Crystal & Symmetry & System & Functional & Remark & Core energy relative to the lowest-energy core structure in r2SCAN [eV/Å] \\
\hline
AsGa & #216 & screw-oriented perfect dislocation, Burgers vector 1/2⟨110⟩, line along ⟨110⟩, core structure: shuffle set, in the middle of a six-membered ring, dipole array with cores 20 Å apart & HSE06 on r2SCAN geometries & the same calculation in r2SCAN missed its lab check; the lowest core is split in two, so its energy depends on the cell & 0.083 \\